Simulation summary

MoO3-II (ε_[001] = +1.5%, uniaxial) was studied in HISS+SOC, where its calculated band gap equals 3.9 eV. In the lab, unstrained MoO3 (Pnma) shows an optical gap of 3.05 eV (direct edge, optical spectra).